Relaxed structures from a DFT study of these cases:
- Ni in place of one Si atom in the top plane of the Si/Ti-terminated C54-TiSi2(131) surface; axes a < b < c
- Ni in place of one Si atom 0.5 Å below the Si/Ti-terminated C54-TiSi2(131) surface; axes a < b < c
- Ni in place of one Si atom 2.8 Å below the Si/Ti-terminated C54-TiSi2(131) surface; axes a < b < c
- Ni in place of one Si atom 4.6 Å below the Si/Ti-terminated C54-TiSi2(131) surface; axes a < b < c

They can include metastable forms, forms that only their symmetry keeps from distorting, and reference structures, such as a clean host or a free molecule. Many lattices were held, and may come from another functional. Learned potentials proposed many of the starting structures, and made any amorphous part.

A slab (1 Ni, 39 Si and 20 Ti atoms), relaxed in rev-vdW-DF2 with the first 18 atoms held:
60
Lattice="8.3057 0 0 -4.139 8.8658 0 0 0 23.3" pbc="T T F"
Si -1.577 3.965 5.5
Si 1.216 3.954 5.54
Ti 3.972 3.96 5.52
Ti -2.25 8.393 5.52
Si 0.507 8.398 5.5
Si 3.299 8.387 5.54
Si 0.493 1.588 6.075
Si 3.285 1.577 6.115
Ti 6.042 1.582 6.095
Ti -0.18 6.015 6.095
Si 2.576 6.021 6.075
Si 5.368 6.01 6.115
Ti -0.194 3.316 7.821
Si 2.562 3.321 7.801
Si 5.355 3.31 7.841
Si -0.868 7.743 7.841
Ti 1.889 7.749 7.821
Si 4.646 7.754 7.801
Si 4.603 0.956 8.315
Si -1.613 5.39 8.329
Ti 1.864 0.942 8.361
Si 7.426 0.933 8.373
Si 1.205 5.36 8.389
Ti 3.948 5.373 8.373
Si 1.187 2.658 10.13
Ti 3.949 2.678 10.098
Si 6.709 2.677 10.075
Ti -2.264 7.099 10.132
Si 0.482 7.096 10.103
Si 3.267 7.09 10.15
Si 0.46 0.294 10.652
Si 3.25 0.295 10.675
Ti 6.015 0.303 10.656
Ti -0.206 4.722 10.706
Si 2.545 4.74 10.684
Si 5.334 4.727 10.699
Ti -0.225 2.014 12.403
Si 2.539 2.041 12.377
Si 5.358 2.068 12.411
Si -0.954 6.397 12.443
Si 4.632 6.45 12.416
Ti 1.856 6.441 12.481
Si 0.549 8.654 12.781
Si -1.604 4.072 13.003
Ti 3.915 4.082 12.976
Ti -2.307 8.541 12.974
Si 1.162 4.051 13.063
Si 3.321 8.473 13.089
Ni -0.377 7.521 14.384
Si 1.158 1.414 14.638
Si 6.546 1.422 14.6
Ti 3.913 1.346 14.651
Ti -2.21 5.788 14.732
Si 3.3 5.78 14.724
Si 0.594 5.634 14.961
Si -3.666 7.892 15.236
Ti 1.964 7.863 15.244
Ti -0.301 3.355 15.278
Si 2.539 3.433 15.253
Si 5.248 3.462 15.267

A slab (1 Ni, 39 Si and 20 Ti atoms), relaxed in rev-vdW-DF2 with the first 18 atoms held:
60
Lattice="8.3057 0 0 -4.139 8.8658 0 0 0 23.3" pbc="T T F"
Si -1.577 3.965 5.5
Si 1.216 3.954 5.54
Ti 3.972 3.96 5.52
Ti -2.25 8.393 5.52
Si 0.507 8.398 5.5
Si 3.299 8.387 5.54
Si 0.493 1.588 6.075
Si 3.285 1.577 6.115
Ti 6.042 1.582 6.095
Ti -0.18 6.015 6.095
Si 2.576 6.021 6.075
Si 5.368 6.01 6.115
Ti -0.194 3.316 7.821
Si 2.562 3.321 7.801
Si 5.355 3.31 7.841
Si -0.868 7.743 7.841
Ti 1.889 7.749 7.821
Si 4.646 7.754 7.801
Si 4.609 0.957 8.329
Si -1.617 5.391 8.32
Ti 1.865 0.942 8.369
Si 7.424 0.931 8.381
Si 1.199 5.365 8.384
Ti 3.945 5.373 8.358
Si 1.193 2.662 10.141
Ti 3.95 2.672 10.117
Si 6.708 2.67 10.098
Ti -2.272 7.109 10.111
Si 0.476 7.107 10.088
Si 3.262 7.095 10.116
Si 0.46 0.311 10.656
Si 3.262 0.3 10.716
Ti 6.012 0.293 10.674
Ti -0.21 4.721 10.671
Si 2.547 4.734 10.665
Si 5.341 4.729 10.674
Si 5.337 2.02 12.409
Si -0.874 6.444 12.427
Ti 1.868 6.455 12.438
Si 4.63 6.454 12.393
Ti -0.205 2.02 12.461
Si 2.523 2.023 12.55
Ti 3.931 4.093 12.943
Ti -2.293 8.507 12.921
Si 3.253 8.47 12.914
Si -1.665 4.058 12.95
Si 1.19 4.064 13.004
Si 0.442 8.533 12.957
Si 0.367 5.788 14.563
Ti 4.144 1.439 14.729
Ti -2.236 5.881 14.658
Si 7.172 1.075 14.84
Si 3.316 5.751 14.807
Ni 1.338 1.291 14.919
Si 2.46 3.37 15.15
Ti -0.346 3.444 15.158
Ti 1.723 7.804 15.196
Si -3.68 7.96 15.177
Si 5.107 3.703 15.383
Si -1.23 8.207 15.354

A slab (1 Ni, 39 Si and 20 Ti atoms), relaxed in rev-vdW-DF2 with the first 18 atoms held:
60
Lattice="8.3057 0 0 -4.139 8.8658 0 0 0 23.3" pbc="T T F"
Si -1.577 3.965 5.5
Si 1.216 3.954 5.54
Ti 3.972 3.96 5.52
Ti -2.25 8.393 5.52
Si 0.507 8.398 5.5
Si 3.299 8.387 5.54
Si 0.493 1.588 6.075
Si 3.285 1.577 6.115
Ti 6.042 1.582 6.095
Ti -0.18 6.015 6.095
Si 2.576 6.021 6.075
Si 5.368 6.01 6.115
Ti -0.194 3.316 7.821
Si 2.562 3.321 7.801
Si 5.355 3.31 7.841
Si -0.868 7.743 7.841
Ti 1.889 7.749 7.821
Si 4.646 7.754 7.801
Si 4.61 0.956 8.332
Si -1.614 5.391 8.317
Ti 1.867 0.939 8.362
Si 7.424 0.933 8.384
Si 1.198 5.367 8.38
Ti 3.947 5.375 8.359
Si 1.191 2.671 10.127
Ti 3.94 2.671 10.116
Si 6.698 2.669 10.08
Ti -2.267 7.11 10.098
Si 0.492 7.105 10.106
Si 3.283 7.099 10.132
Si 0.475 0.302 10.674
Si 3.254 0.298 10.699
Ti 6.021 0.294 10.714
Ti -0.215 4.721 10.67
Si 2.545 4.749 10.656
Si 5.334 4.733 10.672
Ti -0.229 2.048 12.404
Si 2.491 2.031 12.405
Si -0.863 6.423 12.449
Si 4.668 6.455 12.407
Si 5.313 1.994 12.451
Ti 1.896 6.47 12.466
Si -1.661 4.046 12.926
Ti 3.921 4.088 12.946
Si 1.198 4.065 12.979
Ti -2.284 8.506 13.017
Si 0.423 8.509 12.954
Si 3.346 8.48 12.971
Ni 0.063 0.832 14.74
Ti 3.757 1.408 14.664
Ti -2.205 5.735 14.656
Si 0.412 5.846 14.722
Si 3.41 5.836 14.744
Si 6.287 1.539 14.897
Ti -0.191 3.343 15.111
Si 2.502 3.643 15.218
Ti 1.88 7.911 15.167
Si -0.922 7.884 15.296
Si 5.104 3.561 15.378
Si -3.467 7.708 15.473

A slab (1 Ni, 39 Si and 20 Ti atoms), relaxed in rev-vdW-DF2 with the first 18 atoms held:
60
Lattice="8.3057 0 0 -4.139 8.8658 0 0 0 23.3" pbc="T T F"
Si -1.577 3.965 5.5
Si 1.216 3.954 5.54
Ti 3.972 3.96 5.52
Ti -2.25 8.393 5.52
Si 0.507 8.398 5.5
Si 3.299 8.387 5.54
Si 0.493 1.588 6.075
Si 3.285 1.577 6.115
Ti 6.042 1.582 6.095
Ti -0.18 6.015 6.095
Si 2.576 6.021 6.075
Si 5.368 6.01 6.115
Ti -0.194 3.316 7.821
Si 2.562 3.321 7.801
Si 5.355 3.31 7.841
Si -0.868 7.743 7.841
Ti 1.889 7.749 7.821
Si 4.646 7.754 7.801
Si 4.614 0.957 8.316
Si -1.612 5.389 8.329
Ti 1.869 0.942 8.365
Si 7.423 0.933 8.379
Si 1.2 5.362 8.371
Ti 3.948 5.374 8.371
Si 1.18 2.68 10.129
Ti 3.936 2.673 10.104
Si 6.693 2.677 10.07
Ti -2.266 7.095 10.116
Si 0.517 7.078 10.101
Si 3.291 7.092 10.138
Si 0.498 0.302 10.667
Si 3.295 0.252 10.654
Ti 6.038 0.294 10.691
Ti -0.224 4.716 10.701
Si 2.542 4.747 10.677
Si 5.324 4.726 10.709
Si 2.557 1.973 12.2
Si 5.302 2.016 12.399
Ti -0.281 2.05 12.386
Si -0.864 6.456 12.452
Ti 1.898 6.456 12.483
Si 4.659 6.461 12.455
Si 0.449 8.508 12.939
Si 3.333 8.466 12.922
Si -1.674 4.133 12.987
Si 1.087 4.138 13.029
Ti 3.887 4.076 13.018
Ti -2.257 8.522 13.015
Ni 1.677 2.265 14.22
Si 6.419 1.621 14.601
Ti 3.942 1.39 14.685
Ti -2.262 5.929 14.695
Si 0.444 5.87 14.795
Si 3.35 5.859 14.798
Si 0.245 0.64 14.894
Ti 1.924 7.972 15.146
Ti -0.304 3.501 15.228
Si -0.769 7.917 15.303
Si 5.228 3.633 15.411
Si 2.769 3.668 15.558

A slab (1 Ni, 39 Si and 20 Ti atoms), relaxed in rev-vdW-DF2 with the first 18 atoms held:
60
Lattice="8.3057 0 0 -4.139 8.8658 0 0 0 23.3" pbc="T T F"
Si -1.577 3.965 5.5
Si 1.216 3.954 5.54
Ti 3.972 3.96 5.52
Ti -2.25 8.393 5.52
Si 0.507 8.398 5.5
Si 3.299 8.387 5.54
Si 0.493 1.588 6.075
Si 3.285 1.577 6.115
Ti 6.042 1.582 6.095
Ti -0.18 6.015 6.095
Si 2.576 6.021 6.075
Si 5.368 6.01 6.115
Ti -0.194 3.316 7.821
Si 2.562 3.321 7.801
Si 5.355 3.31 7.841
Si -0.868 7.743 7.841
Ti 1.889 7.749 7.821
Si 4.646 7.754 7.801
Si 4.616 0.955 8.328
Si -1.618 5.382 8.327
Ti 1.863 0.945 8.355
Si 7.411 0.949 8.419
Si 1.197 5.363 8.378
Ti 3.946 5.369 8.359
Si 1.182 2.668 10.131
Ti 3.936 2.689 10.074
Ti -2.265 7.106 10.105
Si 0.491 7.085 10.098
Si 3.283 7.082 10.123
Si 6.633 2.669 10.231
Si 0.467 0.312 10.648
Si 3.278 0.297 10.676
Ti 6.029 0.255 10.676
Ti -0.216 4.722 10.686
Si 2.551 4.74 10.683
Si 5.329 4.731 10.711
Ti -0.187 2.047 12.414
Si 2.702 2.03 12.361
Ni 5.303 2.05 12.409
Ti 1.871 6.477 12.443
Si 4.644 6.497 12.392
Si -0.866 6.448 12.473
Ti -2.288 8.553 12.942
Si 0.462 8.59 12.893
Si -1.711 4.05 12.956
Si 1.22 4.067 13.045
Ti 3.906 4.17 13.033
Si 3.306 8.507 13.025
Si 6.478 1.513 14.384
Si 1.212 1.427 14.667
Ti 3.919 1.443 14.659
Ti -2.285 5.867 14.663
Si 0.366 5.886 14.673
Si 3.272 5.908 14.744
Ti -0.28 3.443 15.198
Ti 1.813 7.944 15.191
Si -3.694 7.986 15.24
Si -0.951 7.974 15.232
Si 2.472 3.539 15.256
Si 5.277 3.552 15.27

A slab (1 Ni, 39 Si and 20 Ti atoms), relaxed in rev-vdW-DF2 with the first 18 atoms held:
60
Lattice="8.3057 0 0 -4.139 8.8658 0 0 0 23.3" pbc="T T F"
Si -1.577 3.965 5.5
Si 1.216 3.954 5.54
Ti 3.972 3.96 5.52
Ti -2.25 8.393 5.52
Si 0.507 8.398 5.5
Si 3.299 8.387 5.54
Si 0.493 1.588 6.075
Si 3.285 1.577 6.115
Ti 6.042 1.582 6.095
Ti -0.18 6.015 6.095
Si 2.576 6.021 6.075
Si 5.368 6.01 6.115
Ti -0.194 3.316 7.821
Si 2.562 3.321 7.801
Si 5.355 3.31 7.841
Si -0.868 7.743 7.841
Ti 1.889 7.749 7.821
Si 4.646 7.754 7.801
Si 4.613 0.949 8.315
Ti 3.936 5.379 8.334
Ti 1.867 0.942 8.38
Si 7.409 0.947 8.42
Si 1.189 5.371 8.389
Si -1.673 5.327 8.459
Si 1.199 2.705 10.134
Ti 3.951 2.652 10.091
Si 6.642 2.739 10.13
Si 0.484 7.114 10.085
Si 3.282 7.118 10.122
Ti -2.273 7.162 10.113
Si 3.26 0.309 10.698
Ti 6.007 0.303 10.686
Si 0.454 0.351 10.677
Ti -0.196 4.746 10.686
Ni 5.335 4.742 10.723
Si 2.728 4.782 10.695
Si 4.662 6.446 12.322
Si 5.335 2.025 12.446
Si 2.536 2.064 12.378
Si -0.912 6.472 12.433
Ti 1.854 6.484 12.426
Ti -0.222 2.054 12.462
Si -1.739 4.135 12.793
Si 1.193 4.088 13.035
Ti 3.911 4.109 13.023
Si 0.433 8.53 12.953
Si 3.3 8.491 13.045
Ti -2.303 8.564 12.967
Si 6.57 1.431 14.647
Ti -2.3 5.827 14.647
Si 1.205 1.415 14.728
Ti 3.924 1.406 14.675
Si 0.34 5.886 14.651
Si 3.275 5.883 14.693
Ti -0.291 3.466 15.198
Si 2.491 3.516 15.237
Ti 1.792 7.893 15.226
Si -3.685 7.95 15.243
Si 5.277 3.507 15.271
Si -0.993 7.952 15.275
